Computed values

Formula & System & Functional & Remark & +1/0 trap level above the valence band edge of amorphous InGaZnO$_4$ [eV] \\
\hline
Cu_Ga with added H near the a-SiO$_2$/a-InGaZnO$_4$ interface & 2.8 Å into the amorphous InGaZnO4 from interface 1 & r2SCAN & one site in one model; a metastable level in HSE06; the glass itself may hold the carrier; not checked against measurements & 0.31 \\